Computed values

Task: estimate the HSE06 hybrid DFT result for potassium at the aluminum position (K_{Al}) in w-aluminum nitride (charge +1, spin 3/2, about C3v symmetry, nucleus: Al with 4 N at 1.88 to 1.90 Å, 3.25 Å from the atom with the most spin, mean of 3 alike) (remark: a state with opposed spins is lower; the ground state is unsure).
Answer: quadrupole coupling eQVzz/h of ²⁷Al 1.80 MHz, field-gradient asymmetry η 0.42 and net spin on the atom (in its Voronoi cell) -0.001 electrons

Task: estimate the HSE06 hybrid DFT result for beryllium at the aluminum position (Be_{Al}) in sapphire (aluminium oxide) (charge 0, spin 1/2, about C1 symmetry, nucleus: Al with 6 O at 1.85 to 1.97 Å, 3.35 Å from the atom with the most spin).
Answer: quadrupole coupling eQVzz/h of ²⁷Al 1.81 MHz, field-gradient asymmetry η 0.50, net spin on the atom (in its Voronoi cell) 0.000 electrons, net s spin on the atom (in its PAW sphere) -0.001 electrons and net p spin on the atom (in its PAW sphere) -0.001 electrons